optB86b-vdW predicts that In₄MgPd₂Sr in Immm (remark: doubtful: it includes the strain energy of another functional's geometry) has an energy of formation of -0.51 eV/atom.
GGA-PBEsol gives AgAuLa₄Rh₄ in C2/m an energy of formation of -0.60 eV/atom.
r2SCAN+rVV10 gives ordered Sn₀.₇₅Ge₀.₂₅Se in Cm an energy of formation of -0.29 eV/atom.
r²SCAN predicts that InGa2AlAs4 in R3m has an energy of formation of -0.46 eV/atom.
r²SCAN predicts that Mg3Cd2O5 in Immm has an energy of formation of -2.25 eV/atom.
r²SCAN predicts that AlHNNa in P6₃mc has an energy of formation of -0.82 eV/atom.
SevenNet-0 (machine-learned potential) gives AuP₃Si₂Sr in P2₁/m an energy of formation of -0.48 eV/atom.
HSE gives Al₂N₂RuTi₃ in P3m1 (remark: doubtful: it includes the strain energy of another functional's geometry) an energy of formation of -0.91 eV/atom.
r²SCAN gives ordered Zn₀.₅Cd₀.₅SnO₃ in R3 an energy of formation of -1.67 eV/atom.
optB86b-vdW gives FeGeLa in I4₁md (remark: not the ground state; doubtful: it includes the strain energy of another functional's geometry) an energy of formation of -0.37 eV/atom.
rMS-RPBEl gives InLaSe₂ in P2₁ an energy of formation of -1.31 eV/atom.
SevenNet-l3i5 (machine-learned potential) gives Br₆CsI in R3̄m an energy of formation of -0.55 eV/atom.
rVV10 predicts that S₃Se₂Sn₃Te in P3m1 has an energy of formation of -0.32 eV/atom.
DFT-LDA predicts that C₆Mo₅Zr in P4/mmm (remark: doubtful: it includes the strain energy of another functional's geometry) has an energy of formation of -0.07 eV/atom.
AM05 predicts that PtPd2NiGe2 in P-4m2 (remark: doubtful: it includes the strain energy of another functional's geometry) has an energy of formation of -0.50 eV/atom.
GGA-PBEsol gives CaMgGa2 in Fm-3m an energy of formation of -0.34 eV/atom.
r²SCAN predicts that Au2TeS3 in Cc has an energy of formation of 0.00 eV/atom.
SCAN predicts that CdP₂ in I4₁22 (remark: doubtful: it includes the strain energy of another functional's geometry) has an energy of formation of -0.15 eV/atom.
TM gives ordered Cs₀.₅Rb₀.₅CdP in P3̄m1 an energy of formation of -0.29 eV/atom.
BLYP gives BaClLuO₂ in P4mm an energy of formation of -3.29 eV/atom.
r²SCAN predicts that Ag₂CaCu₄ in I4/mmm has an energy of formation of 0.01 eV/atom.
HSE gives Ag₂PS₃ in Imm2 an energy of formation of -0.18 eV/atom.
RPA@r2SCAN predicts that P₂TiW in P3̄m1 has an energy of formation of -0.77 eV/atom.
r²SCAN gives FrPtCl6 in R-3m an energy of formation of -0.94 eV/atom.